gas-phase reaction Mo(CH2CHCH2)4 → Mo(CH2CHCH2)2 + CH2CHCH2CH2CHCH2 by ωB97M-V//PBE0-D3(BJ) (remark: this method missed its lab check on main-group barriers; the saddle lies below the separated products; the products need a change of spin) -> activation enthalpy ΔH‡ at 298 K, one step 135.3 kJ/mol
wurtzite Al0.75Sc0.25N doped with O (6.25% of anion sites), charge-compensated by cation vacancies (2.08% of cation sites), (0001) thin film under +1% biaxial strain, one quasirandom Al35Sc12N45O3 supercell by r2SCAN+rVV10 -> mean Bader net atomic charge on aluminum 2.50 e, mean Bader net atomic charge on scandium 1.91 e, mean Bader net atomic charge on nitrogen -2.34 e, mean Bader net atomic charge on oxygen -1.60 e
diamond-cubic Ge, vanadium at an interstitial site, M_tot = 3 μ_B at q = +2, M_tot = 4 μ_B at q = +1 by HSE (remark: such values missed their lab check) -> energy released on relaxing charge state +2 from the equilibrium geometry of charge state +1 to its own 0.02 eV, Huang–Rhys S of the final charge state +2 after a vertical transition at the geometry of charge state +1 0.97, ħω_eff, charge state q = +2, along the +2/+1 configuration coordinate 17 meV, energy released on relaxing charge state +1 from the equilibrium geometry of charge state +2 to its own 0.02 eV, Huang–Rhys S of the final charge state +1 after a vertical transition at the geometry of charge state +2 0.96, ħω_eff, charge state q = +1, along the +2/+1 configuration coordinate 17 meV
gas-phase oxidative addition Ru(C2H5)Cp(CO) + CH3CH2I → Ru(C2H5)2CpI(CO) by ωB97M-V//ωB97X-D3(BJ) (remark: this method missed its lab check on transition metals' reaction enthalpies) -> enthalpy of reaction at 298 K -38.1 kJ/mol, ΔG_rxn (100 °C, 1 bar) 35.8 kJ/mol, ΔG_rxn (200 °C, 1 bar) 55.7 kJ/mol, ΔG_rxn (300 °C, 1 bar) 75.3 kJ/mol, ΔG_rxn (400 °C, 1 bar) 94.7 kJ/mol
monoclinic HfO2, Hg atom occupying a Hf lattice site (Hg_Hf), M_tot = 1 μ_B at q = -1, M_tot = 0 μ_B at q = -2 by r²SCAN (remark: such values missed their lab check) -> energy released on relaxing charge state -1 from the equilibrium geometry of charge state -2 to its own 0.64 eV, Huang–Rhys S of the final charge state -1 after a vertical transition at the geometry of charge state -2 18, ħω_eff, charge state q = -1, along the -1/-2 configuration coordinate 24 meV, energy released on relaxing charge state -2 from the equilibrium geometry of charge state -1 to its own 0.82 eV, Huang–Rhys S of the final charge state -2 after a vertical transition at the geometry of charge state -1 24, ħω_eff, charge state q = -2, along the -1/-2 configuration coordinate 26 meV
the gas-phase reaction B(NMe2)(OH)2 → B(OH)2 + NMe2 by PBE0-D3(BJ) (remark: not checked against measurements) -> bond strength as the dissociation enthalpy at T = 298 K 469.0 kJ/mol, reaction entropy at 298 K and 1 bar 182 J/(mol K)
antipolar orthorhombic (Pbca) Hf0.5Zr0.5O2 with Si on 6.25% of the cation sites, clamped to the polar phase's (001) plane at +3% biaxial strain, in its own lowest orientation, one quasi-random Hf15Zr15Si2O64 cell by r2SCAN+rVV10 (remark: not checked against measurements) -> calculated band gap Eg (counting any defect levels) 4.10 eV
benzotriazole adsorbed on W(110), with half a layer of O in threefold hollows (2×1), molecular adsorption, coverage 0.88 nm⁻² by r2SCAN+rVV10 -> shortest interfacial N-W bond, adsorbate N to substrate W 2.09 angstrom, largest change in N-N bond length on adsorption 0.087 angstrom, largest Δd(C-N) on adsorption 0.020 angstrom, largest change in C-C bond length on adsorption -0.011 angstrom
the gas-phase dissociative electron attachment e⁻ + WO(NH2) → W(NH2) + O⁻ by ωB97M-V//ωB97X-D3(BJ) (remark: not checked against measurements; a ground state's spin is unsure) -> thermochemical threshold Eth(0 K) 5.72 eV
hydroxylated monoclinic ZrO2(-111), with 4.5 bridging OH per nm², reaction [C4H9S]* + Hf(NMe2)4 → NMe2* + [C4H9S]Hf(NMe2)3 (Hf(NMe2)4 = tetrakis(dimethylamido)hafnium) at a full inhibitor layer of butanethiol (bound by BuSH + OH* → C4H9S* + H2O; 3.0 per nm²), 1.33 nm² cell by rev-vdW-DF2//r2SCAN+rVV10 (remark: not checked against measurements; in the adsorbed product the ligand only bridges to the surface) -> reaction energy to the adsorbed products, relative to the separated reactants -0.27 eV
gas-phase dissociation C7F8⁺ → C7F7⁺ (SMILES F[C](F)c1c(F)c(F)c(F)c(F)c1F) + F, parent molecule: octafluorotoluene by ωB97M-V//ωB97X-D3(BJ) (remark: not checked against measurements) -> fragmentation energy at 0 K 2.83 eV
Ru_6/O-TiN(111) (full O layer on the next N sites), lowest-energy structure found, unreacted with the surface by r2SCAN+rVV10 (remark: this method missed its lab check; rests on an intact structure that is metastable against reacting with the surface; an idealized termination) -> ΔE of fission into supported clusters of size 4 and 2 4.61 eV
a-InZnO (In:Zn = 2:1), In atom (bonded to 5 O; 3.17 Å from the defect) at an O vacancy (charge +2; the missing O was bonded to 3 In and 1 Zn; nearest metals Zn at 1.9 Å, In at 2.3 Å, In at 2.6 Å, In at 2.7 Å and In at 3.2 Å) by HSE06 on r2SCAN geometries (remark: such values missed their lab check, which had only other elements; a learned potential made the glass) -> indium-115 quadrupolar coupling C_Q -249 MHz
the reaction HCOOH* → HCO* + OH* on Mo(110) precovered with 5.3 Cl per nm², 1.12 nm² cell by rev-vdW-DF2 (remark: the layer rearranges into a higher form than its reference, and a lower one may exist) -> C–O distance in the transition state, breaking bond 1.90 angstrom, rigid-slab imaginary frequency at the first-order saddle point, given as a positive number 360 cm-1, net adsorbate charge at the transition state from Bader analysis -1.17 e, change in forward activation energy on including zero-point energy -0.07 eV
Lu-substituted anatase TiO2 with 2 Lu on the Ti sublattice and 1 vacancy on the O sublattice per 8 f.u., most stable configuration found, fully relaxed cell, P1 symmetry by HSE06 on r2SCAN+rVV10 geometries (remark: not checked against measurements; the anatase cell is probably only metastable; the anatase cell is partly reconstructed; 4f levels left out) -> calculated band gap Eg 4.54 eV
hydrogenated amorphous silicon carbide (a-SiC:H, 42 at.% H, Si40C44H60 cell), reaction Si-C + H2 → Si-H + H-C of one molecule with one Si-C bond, at one 2.1 Å bond picked for a low product, with the attacked Si bonded to 4 C, and the leaving C to 4 Si at angles of 98°, 109° and 128° to the bond by transition-state theory on r2SCAN+rVV10 (remark: not checked against measurements; the glass is a bond-switching model; other bonds change too; may be several orders of magnitude too high; no tunnelling or back reaction) -> lg k at 25 °C (rate constant k in s⁻¹, reactant molecule already beside the bond) -5.8, log10 per-bond rate (s⁻¹, equilibrated with 1 bar of gas, 25 °C) -28.9